Simulation summary

MACE-MPA-0+D3(BJ) (machine-learned potential) run on SrAl2Se4 (P4/nbm) finished: shear modulus (Hill average) = 23.13 GPa, Young's modulus (Hill average) = 57.90 GPa, elastic constant C11 = 54.61 GPa, elastic constant C12 = 27.38 GPa, elastic constant C13 = 22.76 GPa, elastic constant C33 = 104.9 GPa